Calculated properties

crystal & symmetry & system & functional & remark & result & observed \\
\hline
cotunnite-type CaH2 & Pnma & (010) surface, 7.1 Å film & PBEsol+D3(BJ) & - & conduction band minimum below the vacuum level 1.4 eV & - \\
TaInSe2 & P-6m2, No. 187 & (11-20) slab, 5.1 Å thick & PET-OMAD-S (machine-learned potential) & - & surface formation energy 1.0 J/m² & - \\
CaPbTi2O5S & Amm2, No. 38 & - & PW91 & - & enthalpy of formation -2.6 eV atom⁻¹ & - \\
MoPt2-type VNi2 & - & (0 0 1) slab, 3.8 Å thick & PBEsol & - & avg. NN distance rNN 2.502 angstrom; vertical distance between the film's topmost and bottommost nuclei 2.533 angstrom; shortest interatomic contact 2.502 angstrom & - \\
LiBiSeTe & Pmn21 & - & PBEsol & - & calculated band-gap energy 0.8 eV & - \\
MgCd2Te3 & P3m1 & (11-20) surface, 7.0 Å film & PBE & - & avg. NN distance rNN 2.796 angstrom; vertical distance between the film's topmost and bottommost nuclei 5.067 angstrom; shortest interatomic contact 2.755 angstrom & - \\
C15 ZrV2 & - & Nb at the Zr position, substitution level 1/8 & vdW-DF-C09 & - & mean density of states in a window of roughly ±0.4 eV centred on EF 1.824 states/eV per atom & - \\
GeSi4C & Imm2, No. 44 & (0 1 0) slab, 7.3 Å thick & PBE & doubtful: it includes the strain energy of another functional's geometry & surface formation energy 1.2 J/m² & - \\
chalcopyrite CuInS2 & I-42d & (110) surface, 3.9 Å film & revPBE & - & conduction band minimum below the vacuum level 4.0 eV & CuInS2 (chalcopyrite, I-42d): electron affinity = 4.04 eV \\
α-Ta & - & vanadium on a lattice site, substitution level 1/32 & PBE & - & lattice parameter along the a axis 3.309 angstrom; ⟨d⟩ from the doped site to its 8 NNs 2.818 angstrom; relative change in volume per atom -0.748 % & - \\
ZrTaSi4 & F222, No. 22 & (1 1 0) slab, 4.3 Å thick & PBEsol & - & surface formation energy 2.0 J/m² & - \\
fluorite-type AuIn2 & - & (1 1 0) slab, 11.8 Å thick & PET-OMAD-S (machine-learned potential) & - & surface formation energy 0.7 J/m² & - \\
TaRuN & P4/nmm, No. 129 & neutral Ta vacancy, periodic cell with 24 atoms & PBE & - & mean density of states in a window of roughly ±0.4 eV centred on EF 0.669 states/eV per atom & - \\
TaNbCN & R-3m, No. 166 & (11-20) slab, 4.7 Å thick & r2SCAN & - & work function Φ 4.1 eV & - \\
ZnAl2 & P-3m1, No. 164 & (10-10) slab, 9.7 Å thick & PBE+D3 & - & mean density of states in a window of roughly ±0.2 eV centred on EF 0.370 states/eV per atom & - \\
ordered Ge0.5Si0.5O2 & Pc, No. 7 & (0 1 0) slab, 7.1 Å thick & HSE06@PBE & - & ionization potential (IP) 9.4 eV & - \\
Tl2WCl6 & Fm-3m, No. 225 & neutral H interstitial, 36-site supercell, all Δμ = 0 relative to the elemental phases & PBE & - & E_form 3.0 eV & - \\
SnCa2ZnHf4O12 & Immm, No. 71 & - & SevenNet-l3i5 (machine-learned potential) & doubtful: the cell and its end members may not have kept one structure & alloy formation enthalpy from the Im-3 parent compounds SnZn3Hf4O12 and SnCa3Hf4O12 -2.822 meV atom⁻¹ & - \\
Mn2TiSnO6 & R3, No. 146 & Bi at the Ti position, substitution level 1/4 & HSE06 & - & calculated largest energy gap near the Fermi level 1.868 eV; calculated gap between the highest occupied and lowest unoccupied levels 0.318 eV; total spin magnetic moment of the cell 1 μB; largest atomic spin magnetic moment 4.210 μB & - \\
ordered Sc0.5In0.5N & R-3m, No. 166 & (11-20) slab, 9.9 Å thick & PBE & - & conduction band minimum below the vacuum level 3.9 eV & - \\
InGaAlAs3 & P3m1, No. 156 & (11-20) slab, 8.2 Å thick & HSEsol & - & conduction band minimum below the vacuum level 3.9 eV & - \\
Ce2O3 & P-3m1 & - & PBEsol & - & calculated band-gap energy 0.0 eV & band gap = 2.4 eV \\
Hf2ZrS6 & P-3m1, No. 164 & - & r²SCAN+D3(BJ) & - & lattice parameter along the a axis 3.644 angstrom; lattice constant c 17.60 angstrom & - \\
NbWTe4 & Cm & sheet, 2 layers & vdW-DF-C09 & - & mean density of states in a window of roughly ±0.2 eV centred on EF 0.567 states/eV per atom & - \\